formula & space group & system & theory & remark & result \\
\hline
indium nitride & P6$_{3}$mc & TED, Burgers vector 1/3⟨11-20⟩, line along [0001], glide plane (1-100), core structure: 4 ring, dipole array with cores 20 Å apart & HSE06 on r2SCAN geometries & this method missed its lab check; the cell has little or no gap, so it may not be converged & highest occupied level relative to the bulk VBM (bulk band gap 0.68 eV) 0.37 eV; E$_{LUMO}$ − E$_{VBM}$(bulk) (bulk E$_{g}$ = 0.68 eV) 0.53 eV \\
silicon carbide & F$\bar{4}$3m & 90° Shockley partials, Burgers vector 1/6⟨112⟩, line along ⟨110⟩, glide plane (111), core structure: glide set, with the single-period reconstruction, dipole array with cores 15 Å apart & DFT (r2SCAN) & the same calculation in HSE06 missed its lab check & HOMO position above bulk E$_{v}$, both cores considered, bulk bandgap 1.72 eV 0.54 eV; lowest unoccupied level relative to the bulk VBM (over both cores, bulk band gap 1.72 eV) 1.77 eV \\
aluminum nitride & P6$_{3}$mc & perfect screw dislocation on the (0001) basal plane, Burgers vector 1/3⟨11-20⟩, line along ⟨11-20⟩, core structure: shuffle set, in the middle of a six-membered ring, dipole array with cores 15 Å apart & HSE06 on r2SCAN geometries & this method missed its lab check & highest occupied level relative to the bulk VBM (bulk band gap 5.59 eV) 0.27 eV; E$_{LUMO}$ − E$_{VBM}$(bulk) (bulk E$_{g}$ = 5.59 eV) 5.28 eV \\
zinc telluride & F$\bar{4}$3m & pure-edge Lomer dislocation with b = a/2⟨110⟩, b = 1/2⟨110⟩, line direction ⟨110⟩, slip plane (001), lowest-energy core found, periodic dislocation dipole, core separation 21 Å & DFT (r2SCAN) & the same calculation in HSE06 missed its lab check; the crystal between the cell's cores is strongly sheared & HOMO position above bulk E$_{v}$, both cores considered, bulk bandgap 1.8 eV 0.84 eV; lowest unoccupied level relative to the bulk VBM (over both cores, bulk band gap 1.8 eV) 1.01 eV \\
zinc selenide & F$\bar{4}$3m & 90° Shockley partials, Burgers vector 1/6⟨112⟩, line along ⟨110⟩, glide plane (111), core structure: glide set, unreconstructed, dipole array with cores 19 Å apart & HSE06 on r2SCAN geometries & this method missed its lab check & HOMO position above bulk E$_{v}$, both cores considered, bulk bandgap 2.42 eV 1.48 eV; lowest unoccupied level relative to the bulk VBM (over both cores, bulk band gap 2.42 eV) 2.10 eV \\
aluminum antimonide & F$\bar{4}$3m & pure-edge Lomer dislocation with b = a/2⟨110⟩, Burgers vector 1/2⟨110⟩, line along ⟨110⟩, glide plane (001), core structure: 5/7 ring, dipole array with cores 22 Å apart & DFT (r2SCAN) & the same calculation in HSE06 missed its lab check; the crystal between the cell's cores is strongly sheared & HOMO position above bulk E$_{v}$, both cores considered, bulk bandgap 1.52 eV 0.34 eV; lowest unoccupied level relative to the bulk VBM (over both cores, bulk band gap 1.52 eV) 0.95 eV \\
aluminum arsenide & F$\bar{4}$3m & undissociated screw dislocation, Burgers vector 1/2⟨110⟩, line along ⟨110⟩, core structure: shuffle set, in the middle of a six-membered ring, dipole array with cores 20 Å apart & HSE06 on r2SCAN geometries & this method missed its lab check & highest occupied level relative to the bulk VBM (bulk band gap 2.09 eV) 0.25 eV; E$_{LUMO}$ − E$_{VBM}$(bulk) (bulk E$_{g}$ = 2.09 eV) 1.95 eV \\
gallium phosphide & F$\bar{4}$3m & vacancy Frank partial, Burgers vector 1/3⟨111⟩, line along ⟨110⟩, fault plane (111), core structure: 5/7 ring, with every atom fourfold, dipole array with cores 16 Å apart & HSE06 on r2SCAN geometries & this method missed its lab check; the cell has little or no gap, so it may not be converged; bands overlap or are partly filled & HOMO position above bulk E$_{v}$, both cores considered, bulk bandgap 2.23 eV 1.12 eV; lowest unoccupied level relative to the bulk VBM (over both cores, bulk band gap 2.23 eV) 1.15 eV \\
gallium antimonide & F$\bar{4}$3m & 90° Shockley partials, Burgers vector 1/6⟨112⟩, line along ⟨110⟩, glide plane (111), core structure: glide set, with the single-period reconstruction, dipole array with cores 21 Å apart & dielectric-dependent r2SCAN hybrid on r2SCAN geometries & the same calculation in HSE06 missed its lab check; the cell has little or no gap, so it may not be converged; an electronic state is unsure; bands overlap or are partly filled & HOMO position above bulk E$_{v}$, both cores considered, bulk bandgap 0.7 eV 0.04 eV; lowest unoccupied level relative to the bulk VBM (over both cores, bulk band gap 0.7 eV) 0.13 eV \\
gallium arsenide & F$\bar{4}$3m & 30° Shockley partials, Burgers vector 1/6⟨112⟩, line along ⟨110⟩, glide plane (111), core structure: glide set, with its core atoms paired along the line, dipole array with cores 19 Å apart & dielectric-dependent r2SCAN hybrid on r2SCAN geometries & the same calculation in HSE06 missed its lab check & HOMO position above bulk E$_{v}$, both cores considered, bulk bandgap 1.37 eV 0.11 eV; lowest unoccupied level relative to the bulk VBM (over both cores, bulk band gap 1.37 eV) 1.28 eV \\
CdTe & F-43m & 30° Shockley partial, Burgers vector 1/6⟨112⟩, line along ⟨110⟩, glide plane (111), core structure: shuffle set, without the glide set's core column, dipole array with cores 21 Å apart & HSE06 on r2SCAN geometries & this method missed its lab check; the cell has little or no gap, so it may not be converged & HOMO position above bulk E$_{v}$, both cores considered, bulk bandgap 1.52 eV 0.92 eV; lowest unoccupied level relative to the bulk VBM (over both cores, bulk band gap 1.52 eV) 1.16 eV \\
boron nitride & F$\bar{4}$3m & full 60° dislocation, b = 1/2⟨110⟩, line direction ⟨110⟩, slip plane (111), lowest-energy core found, periodic dislocation dipole, core separation 12 Å & dielectric-dependent r2SCAN hybrid on r2SCAN geometries & the same calculation in HSE06 missed its lab check & HOMO position above bulk E$_{v}$, both cores considered, bulk bandgap 6.68 eV 1.90 eV; lowest unoccupied level relative to the bulk VBM (over both cores, bulk band gap 6.68 eV) 4.34 eV \\
Si & Fd-3m & Frank partial of interstitial type, Burgers vector 1/3⟨111⟩, line along ⟨110⟩, fault plane (111), core structure: 5/7 ring, with every atom fourfold, dipole array with cores 19 Å apart & dielectric-dependent r2SCAN hybrid on r2SCAN geometries & the same calculation in HSE06 missed its lab check & highest occupied level relative to the bulk VBM (bulk band gap 1.14 eV) 0.18 eV; E$_{LUMO}$ − E$_{VBM}$(bulk) (bulk E$_{g}$ = 1.14 eV) 0.78 eV \\